(2×1)-reconstructed Si(100) surface with each dimer atom capped by a single Cl, etch step (*Si)2(*SiCl)SiCl + H2O(g) → (*Si)2SiCl(OH) + *SiHCl (H2O breaking the Si-Si dimer bond), 1.18 nm² supercell
functional: HSE06-D3(BJ)//r²SCAN+rVV10 with a ωB97M-V cluster correction
remark: r2SCAN+rVV10 missed its lab check on barriers
intrinsic activation barrier (referenced to the adsorbed reactants): 1.60 eV
overall reaction barrier, taken as the greatest climb from any state to one after it: 1.60 eV

amorphous Si2N2O surface bearing 1.7 NH2 groups, 3.4 OH groups and 3.4 NH groups per square nanometer, etch step (*O)2Si(OH)2 + H2O(g) → (*O)Si(OH)3 + *OH (H2O breaking the Si-O back bond, with a neighbouring group of the surface as the proton's relay; once the site has reacted with 1 H2O), initial d(Si-O) = 1.60, 1.63, 1.63, 1.63 Å at the reacting Si, 1.63 Å bond broken, cell area 1.18 nm²
functional: r²SCAN+rVV10
remark: this method missed its lab check on barriers; its edge-sharing tetrahedra may be unusually reactive; one patch of a glass that a learned potential made; one site of one small amorphous model; the surface is metastable, as it has a lower form
intrinsic activation barrier (referenced to the adsorbed reactants): 1.16 eV
energy of the transition state with respect to the infinitely separated reactants: 0.37 eV
reverse barrier from an intermediate: 0.88 eV
overall reaction barrier, taken as the greatest climb from any state to one after it: 1.16 eV

uncovered Au(111) surface, etch step HCl(g) → Cl (on 3 Au) + H (on 1 Au) (HCl breaking its H-Cl bond), surface unit cell of 1.16 nm²
functional: RPBE//r²SCAN+rVV10
remark: not checked against measurements
ΔE‡ relative to the adsorbed state: 0.87 eV
ETS − E_separated reactants: 0.99 eV
backward reaction barrier: 0.17 eV
overall activation barrier (maximum energy increase from any state to a subsequent one): 0.99 eV

Zr2Al2O7 in non-crystalline form, reaction Al-O + H2 → Al-H + H-O of one molecule with one Al-O bond, at a representative 1.73 Å Al–O bond, with the attacked Al coordinated by 4 O, and the leaving O by 2 Al and 1 Zr at 117° and 130° to that bond
functional: PBE0-D3(BJ) on r²SCAN+rVV10 geometries
remark: barely checked against measurements; a learned potential made the glass; other bonds change too; probably about 0.2 eV too low, to judge by coupled cluster on molecules; the search is unsure in glasses with a metal; includes the molecule's move from another atom, where it may react more easily; the attacked bond doesn't fully break
E_act with respect to the molecule's most favorable state next to the bond: 0.91 eV

α-cristobalite SiO2(101) with 4.9 single silanols per nm², reaction O-AlMe(OiPr)* + NH2 → O-AlMe(OCMe2)* + NH3 (hydrogen abstraction by a radical; following O-H* + AlMe2(OiPr) → O-AlMe(OiPr)* + CH4; the grafted Al is bonded to one O and one OH of the surface), 1.63 nm² cell
functional: RPBE//r²SCAN+rVV10
remark: not checked against measurements; depends by tenths of an eV on whether the radical is hydrogen-bonded; depends on whether the radical takes a hydrogen bond; the saddle may be that of another motion
transition-state energy above the adsorbed reactants: 0.02 eV
barrier height measured from the separated reactants: -0.36 eV

clean (110) surface of GaAs, reaction H2Se(g) → SeH* + H* (dissociative adsorption; SeH goes to the Ga atom and H to the As atom) at two bonded surface atoms (bare Ga and bare As), surface cell area 1.35 nm²
functional: rev-vdW-DF2//r²SCAN+rVV10
remark: r2SCAN+rVV10 missed its lab check on barriers
transition-state energy relative to the adsorbed state: 0.77 eV
ETS − E(separated reactants): 0.00 eV
backward reaction barrier: 0.95 eV

otherwise clean GaAs(110), reaction H* + H* → H2(g) (recombinative desorption) at two bonded surface atoms (Ga-H and N-H), 1.35 nm² cell
functional: RPBE//r²SCAN+rVV10
remark: r2SCAN+rVV10 missed its lab check on barriers
energy barrier: 1.93 eV
barrier for the back reaction of the adsorbed products: 0.99 eV

Ge(110) with a monolayer of F (one on each outermost Ge atom), etch step (*Ge)(*GeF)2GeF + H2O(g) → (*Ge)(*GeF)GeF(OH) + *GeHF (H2O breaking the Ge-Ge chain bond), 1.36 nm² supercell
functional: HSE06-D3(BJ)//r²SCAN+rVV10 with a ωB97M-V cluster correction
remark: r2SCAN+rVV10 missed its lab check on barriers
intrinsic activation barrier (referenced to the adsorbed reactants): 1.91 eV
energy of the transition state with respect to the infinitely separated reactants: 1.41 eV
ΔE‡_rev: 0.95 eV

otherwise H-covered Ge(001)-2×1, reaction I* + H* → HI(g) (recombinative desorption) at facing atoms of two dimer rows (Ge-I and Sn-H), 2.56 nm² cell
functional: rev-vdW-DF2//r²SCAN+rVV10
remark: r2SCAN+rVV10 missed its lab check on barriers; a spin crossing wasn't calculated; its electronic state is in doubt; no saddle was found
energy barrier: 2.18 eV
overall barrier height, largest energy difference between any state and a later, higher one, counting desorption: 2.18 eV

chlorinated (-111) facet of m-HfO2 carrying 9.2 Cl per square nanometre, ligand transfer Cl* + Hdmae → dmae* + HCl (dmae = 2-dimethylaminoethoxide), which hands dmae to a top Hf atom (originally bonded to 4 O and 3 Cl), surface unit cell of 1.31 nm²
functional: rev-vdW-DF2//r²SCAN+rVV10
remark: r2SCAN+rVV10 missed its lab check on barriers; a lower path may exist; includes the strain of a crowded layer
ΔE‡ relative to the adsorbed state: 1.17 eV
ETS − E_separated reactants: 0.53 eV
maximum energy climb along the path through desorption, from any state to a later one: 1.17 eV

α-AlF3(01-12) at its sixfold site, ligand transfer F* + SiCl(CH3)3 → Cl* + SiF(CH3)3, which hands Cl to a top Al atom (originally bonded to 6 F), 1.92 nm² cell
functional: ωB97M-V//r²SCAN+rVV10
remark: r2SCAN+rVV10 missed its lab check on barriers; a higher saddle may lie on the way; a lower path may exist; the barrier may be largely the molecule's release from another site
ΔE‡ relative to the adsorbed state: 1.88 eV
ETS − E_separated reactants: 0.75 eV
ETS − E_products(ads): 1.57 eV

pristine monoclinic WO3(001), etch step F2(g) → F (on 1 O) + F (on 1 W) (F2 breaking its F-F bond), surface unit cell of 1.08 nm²
functional: HSE06-D3(BJ)//r²SCAN+rVV10
remark: not checked against measurements; a lower path may exist
ΔE‡ relative to the adsorbed state: 0.74 eV
ETS − E_separated reactants: 0.66 eV
backward reaction barrier: 1.61 eV
overall activation barrier (maximum energy increase from any state to a subsequent one): 0.74 eV

amorphous Si3N4 with F and NH surface densities of 4.3 and 4.3 nm⁻², respectively, etch step (*N)2(*NH)SiF + HF(g) + NH3(g) → (*N)2SiF2···*NH2 + NH3(g) (HF adding across the Si-N back bond (to *NH), with NH3 as the proton's relay), reactive Si (initial bond lengths to F, N, N, N of 1.59, 1.69, 1.80, 1.84 Å), 1.16 nm² supercell
functional: r²SCAN+rVV10
remark: this method missed its lab check on barriers; its edge-sharing tetrahedra may be unusually reactive; one patch of a glass that a learned potential made; one site of one small amorphous model; other bonds change too; the surface is metastable, as it has a lower form
intrinsic activation barrier (referenced to the adsorbed reactants): 0.50 eV
energy of the transition state with respect to the infinitely separated reactants: -0.97 eV
transition-state energy relative to the adsorbed products: 2.67 eV
overall activation barrier including desorption (largest uphill energy difference from any state to a later one): 0.72 eV

GaN(0001), with NH2 on three in four of the top Ga atoms and NH3 on the rest, etch step *Ga + *NH2 + HF(g) + HF(g) → *Ga-F + HF(g) + NH3(g) (HF turning NH2 into NH3, with a second HF as the proton's relay), 1.05 nm² cell
functional: r²SCAN+rVV10
remark: not checked against measurements; a barrierless path may exist; a higher saddle may lie on the way; the polar slab has an unscreened field; the saddle covers only a later part of the step
barrier height measured from the initial state of the reaction path: 1.35 eV
ETS − E_separated reactants: -0.47 eV

amorphous SiOₓ with x = 1.5 (modelled as Si44O66), reaction Si-Si + H2 → Si-H + H-Si of one molecule with one Si-Si bond, at the bond with the lowest transition state found
functional: r²SCAN on r²SCAN+rVV10 geometries
remark: barely checked against measurements; the glass is a bond-switching model; probably about 0.2 eV too low, to judge by coupled cluster on molecules
E_act with respect to the molecule's most favorable state next to the bond: 1.43 eV

H-covered Si0.25Ge0.75(001)-2×1, strained to the lattice of Si (−3.0%), reaction H* + H* → H2(g) (recombinative desorption) at neighbouring atoms of two dimers in one row (Si-H and Si-H), 2.36 nm² cell
functional: HSE06-D3(BJ)//r²SCAN+rVV10
remark: r2SCAN+rVV10 missed its lab check on barriers; one random arrangement of the alloy
energy barrier: 2.35 eV
transition-state energy relative to the adsorbed products: 0.04 eV
largest energy rise from any state to any later state along the reaction coordinate, including product desorption: 2.40 eV

bare hexagonal La2O3(0001), ligand transfer O* + SF4 → O-SF3* + F*, which hands F to a top La atom (originally bonded to 6 O), 1.20 nm² cell
functional: ωB97M-V//r²SCAN+rVV10
remark: not checked against measurements
ΔE‡ relative to the adsorbed state: 0.01 eV
ETS − E_separated reactants: -1.28 eV
backward reaction barrier: 0.55 eV

hydroxylated bixbyite In2O3(111), with 3.4 bridging OH per nm², etch step *In + *OH + HF(g) + NH3(g) → *In-F + H2O(g) + NH3(g) (HF turning OH into H2O, with NH3 as the proton's relay), 1.78 nm² cell
functional: HSE06-D3(BJ)//r²SCAN+rVV10
remark: not checked against measurements; a higher saddle may lie on the way; the barrier may be largely the molecule's release from another site; the saddle covers only a later part of the step
intrinsic activation barrier (referenced to the adsorbed reactants): 0.31 eV
energy of the transition state with respect to the infinitely separated reactants: -1.70 eV

Hf2Si2O5N2 in non-crystalline form, reaction Si-N + HBr → Si-Br + H-N of one molecule with one Si-N bond, bond with min. ETS among those tested
functional: PBE0-D3(BJ) on r²SCAN+rVV10 geometries
remark: barely checked against measurements; a learned potential made the glass; probably about 0.2 eV too low, to judge by coupled cluster on molecules; the search is unsure in glasses with a metal; the molecule may have easier ways to react; the attacked bond doesn't fully break; a higher saddle may lie on the way; includes the molecule's move from another atom, where it may react more easily
E_act with respect to the molecule's most favorable state next to the bond: 0.40 eV

hydroxylated rutile SnO2(110) with 4.7 terminal OH and 4.7 bridging OH per nm², reaction OH* + H2S → SH* + H2O (surface group's replacement), surface cell area 1.29 nm²
functional: r²SCAN+rVV10
remark: not checked against measurements; sensitive to the slab's thickness
transition-state energy relative to the adsorbed state: 1.14 eV
ETS − E(separated reactants): 0.76 eV
barrier for the back reaction of the adsorbed products: 1.24 eV

amorphous Si:H at 10 at.% H concentration (cell composition H12Si108), reaction Si-H + HBr → Si-Br + H2 of one molecule with one Si-H bond, on average for 2 bonds taken as representative
functional: r²SCAN on r²SCAN+rVV10 geometries
remark: barely checked against measurements; a learned potential made the glass; probably about 0.2 eV too low, to judge by coupled cluster on molecules; the molecule may have easier ways to react
E_act with respect to the molecule's most favorable state next to the bond: 0.13 eV

bare TiN(100) surface, reaction SiCl4 → SiCl3* + Cl* (dissociative adsorption), surface cell area 1.16 nm²
functional: RPBE//r²SCAN+rVV10
remark: r2SCAN+rVV10 missed its lab check on barriers
transition-state energy relative to the adsorbed state: 0.14 eV
ETS − E(separated reactants): -0.10 eV
backward reaction barrier: 0.47 eV

InGaZnO4 (amorphous, bare surface), reaction AlMe2(OiPr) → AlMe(OiPr)* + Me* (dissociative adsorption), 1.16 nm² surface cell
functional: rev-vdW-DF2//r²SCAN+rVV10
remark: r2SCAN+rVV10 missed its lab check on barriers; a lower path may exist; one patch of a glass that a learned potential made
transition-state energy above the adsorbed reactants: 0.47 eV
barrier height measured from the separated reactants: -2.50 eV
ΔE‡_rev: 0.14 eV

amorphous HfOF2 (a-HfOF2), ligand transfer F* + BCl3 → Cl* + BFCl2, which hands Cl to a top Hf atom (originally bonded to 6 F), surface unit cell of 1.39 nm²
functional: RPBE//r²SCAN+rVV10
remark: r2SCAN+rVV10 missed its lab check on barriers; a lower path may exist; one site of one small amorphous model; the barrier may be largely the molecule's release from another site
ΔE‡ relative to the adsorbed state: -0.02 eV
ETS − E_separated reactants: 0.62 eV
ETS − E_products(ads): 0.64 eV

diamond(100)-(2×1):H, one H per dimer carbon atom, etch step (*C)2(*CH)CH + H2O(g) → (*C)(*CH)CH(OH) + *CH (H2O breaking the C-C back bond), 1.01 nm² supercell
functional: r²SCAN+rVV10
remark: this method missed its lab check on barriers
intrinsic activation barrier (referenced to the adsorbed reactants): 5.11 eV
energy of the transition state with respect to the infinitely separated reactants: 4.97 eV
ΔE‡_rev: 1.48 eV
overall reaction barrier, taken as the greatest climb from any state to one after it: 5.11 eV

hydroxylated α-Al2O3(0001), with 15.3 bridging OH per nm², reaction O-H* + BF3 → O-BF2* + HF (first ligand exchange), 1.37 nm² cell
functional: RPBE//r²SCAN+rVV10
remark: r2SCAN+rVV10 missed its lab check on barriers; a higher saddle may lie on the way
transition-state energy above the adsorbed reactants: 1.18 eV
barrier height measured from the separated reactants: 0.59 eV
reverse barrier from an intermediate: 0.78 eV
largest energy rise from any state to any later state along the reaction coordinate, including product desorption: 1.18 eV

4H-SiC(11-20) slab with the remaining surface sites capped by H atoms, reaction SiH2Cl* + H* → SiH2* + HCl(g) (elimination from an adsorbed fragment; the group's Cl leaves with the other site's H) at two bonded surface atoms (Si-SiH2Cl and C-H), 1.07 nm² surface cell
functional: HSE06-D3(BJ)//r²SCAN+rVV10
remark: not checked against measurements; the reference surface relaxed to a lower form
energy barrier: 3.66 eV
transition-state energy relative to the adsorbed products: 0.82 eV

sphalerite-structure ZnS(110), one H2S for every top Zn, with one third split into SH plus H, etch step *Zn + *SH + HI(g) → *Zn-I + H2S(g) (HI turning SH into H2S), surface unit cell of 1.22 nm²
functional: HSE06-D3(BJ)//r²SCAN+rVV10
remark: not checked against measurements; a higher saddle may lie on the way; no saddle was found
barrier height measured from the initial state of the reaction path: 0.39 eV

amorphous GeSe2, reaction Se-Se + CH3OH → Se-OCH3 + H-Se of one molecule with one Se-Se bond, at one 2.38 Å bond picked for a low transition state, with the attacked Se bonded to 1 Ge and 1 Se, and the leaving Se to 1 Ge and 1 Se at an angle of 96° to the bond
functional: r²SCAN on r²SCAN+rVV10 geometries
remark: barely checked against measurements; a learned potential made the glass; probably about 0.2 eV too low, to judge by coupled cluster on molecules; a higher saddle may lie on the way
E_act with respect to the molecule's most favorable state next to the bond: 2.04 eV

GaSb (110) surface, otherwise clean, reaction Al(CH3)2* → AlCH3* + CH3* (decomposition of an adsorbed fragment; the group's CH3 moves to a surface Ga atom that is bonded to its site, and its Al atom bonds to a surface Ga atom that is bonded to its site) at two bonded surface atoms (Ga-CH3 and Sb-Al(CH3)2), surface cell area 1.58 nm²
functional: HSE06-D3(BJ)//r²SCAN+rVV10
remark: r2SCAN+rVV10 missed its lab check on barriers; the surface rearranged as it relaxed
forward barrier from the beginning of the reaction path: 0.58 eV
backward reaction barrier: 0.05 eV

Si(001)-2×1 surface terminated by a top layer of Ge, otherwise free of adsorbates, reaction CH2* → CH* + H* (decomposition of an adsorbed fragment; the group's H moves to a surface Ge atom that is two bonds from its site) bridging the two atoms of one dimer (Ge and Ge), 2.36 nm² surface cell
functional: RPBE//r²SCAN+rVV10
remark: r2SCAN+rVV10 missed its lab check on barriers
energy barrier: 2.61 eV
ΔE‡_rev: 1.23 eV

AlN(10-10) passivated with OH on Al and H on N, one on each top-layer atom, reaction O-H* + SiH3(NiPr2) → O-SiH3* + HNiPr2 (first ligand exchange), surface cell area 0.93 nm²
functional: RPBE//r²SCAN+rVV10
remark: r2SCAN+rVV10 missed its lab check on barriers; the saddle may be that of another motion
activation energy (largest minimum-to-saddle rise): 0.73 eV
ETS − E(separated reactants): 1.19 eV
reverse activation barrier, largest minimum-to-saddle rise: 1.40 eV
overall barrier height, largest energy difference between any state and a later, higher one, counting desorption: 1.19 eV